Calculated properties

r2SCAN meta-GGA predicts that Mg2PdSi2 (C2/m) has a bare intraband plasma frequency ħω_p of 4.58 eV, a lowest principal unscreened plasma frequency of 3.68 eV, a lowest plasmon energy of 16.06 eV, a total solar absorptance of an opaque surface of 45 %, a visible light transmission (VLT) through a 10 nm film of 26 % and a hyperbolic window width of 0.00 eV.